{"formula": "Cl₂S₃Tl₈", "sg": "C2/m", "case": "(100) facet", "xc": "r2SCAN+rVV10", "surface energy γ [J/m²]": 0.25}
{"formula": "D03 Ta₃W", "case": "(210) facet", "xc": "DFT-r2SCAN", "surface energy γ [J/m²]": 3.03}